Calculated properties

| formula | space group | case | functional | result | experiment |
|---|---|---|---|---|---|
| Cd3 S3 Se1 Zn1 | P1, triclinic | ordered, space group P1, 42% unlike pairs | DFT (PBEsol) | volume 24.1 Å³/atom | - |
| ordered Mg0.5Zn0.5O | R-3m, rhombohedral | under uniaxial strain of +3% in the [11-20] direction | PBEsol+D3 | energy relative to the unstrained cell 6.644 meV/atom; uniaxial stress, positive in tension 7.426 GPa | - |
| AuCuFe2Bi2 | P-4m2 | - | DFT-LDA | density of states within about 0.2 eV of the Fermi level 1.052 states/eV per atom; spin polarisation near the Fermi level -59.76 %; largest spin moment on one atom 2.426 μB | - |
| As1 Mg2 Rb1 S1 | I-4m2, tetragonal | constrained to the RbCd2AsS lattice | r2SCAN0 | theoretical band gap 2.38 eV | - |
| Al2 La1 O6 Y1 | R3, rhombohedral | constrained to the YLuAl2O6 lattice | r2SCAN meta-GGA | mean distance to the nearest neighbour 1.973 Å; mean distance from the La site to its 6 nearest neighbours 2.501 Å | - |
| diamond-cubic germanium | Fd-3m, cubic | - | DFT (PBE) | density 5.030 g/cm³; mean distance to the nearest neighbour 2.497 Å; lattice constant a 5.767 Å; shortest distance from Ge to another atom 2.497 Å | density = 5.323 g/cm³ (diamond cubic, 293 K), a = 5.657 Å (α, cF8, 298 K) |
| w-boron nitride | - | - | GW (G0W0@PBE) | theoretical band gap 6.72 eV | BN (phase not stated): band gap = 6.4 eV (300 K, indirect) |
| ordered Mg0.125Zn0.875O | C2/m, monoclinic | +0.5% (001) biaxial strain | rigid-ion Morse (force field) | energy relative to the unstrained cell 0.519 meV/atom; mean in-plane stress, positive in tension 1.802 GPa | - |